When Ag incorporated on the Si sublattice in 4H-CSi (4H polytype, charge +1, spin 1, on the hexagonal site of Si, about C1 symmetry, nucleus: Si with 4 C at 1.85 to 1.88 Å, 1.85 Å from the atom with the most spin) is calculated with HSE, the Voronoi atomic spin population ρ is 0.008 electrons, the integrated s spin density inside the atomic PAW sphere is -0.002 electrons, the integrated p spin density inside the atomic PAW sphere is -0.005 electrons and the d contribution to the site's PAW-sphere spin magnetisation is 0.008 electrons.

We ran DD-PBE0 on HSE06 geometries on Te incorporated on the P sublattice paired with a P monovacancy in cubic GaP (charge +1, spin 1/2, about C1 symmetry, nucleus: Ga with 3 P at 2.37 to 2.38 Å, with the most spin) (remark: this charge is never the stable one) and found that its Voronoi atomic spin population ρ is 0.366 electrons.

When W incorporated on the Hf sublattice paired with a Zr monovacancy in HfO₄Zr in Pc (polar orthorhombic phase, Hf and Zr in alternate (001) planes, charge -1, spin 1/2, about C1 symmetry, nucleus: Hf with 7 O at 2.01 to 2.29 Å, 2.12 Å from the atom with the most spin) is calculated with PBEsol on HSE06 geometries (remark: this charge is never the stable one), the Voronoi atomic spin population ρ is -0.007 electrons.

When C on O's site next to interstitial Cu in α-quartz SiO2 in P3221 (charge +2, spin 1/2, about C1 symmetry, nucleus: C with 2 Si at 1.84 to 1.85 Å and 1 Cu at 2.11 Å, part of the defect and with the most spin) is calculated with r²SCAN on HSE06 geometries (remark: may be spin-contaminated), the Voronoi atomic spin population ρ is 1.004 electrons.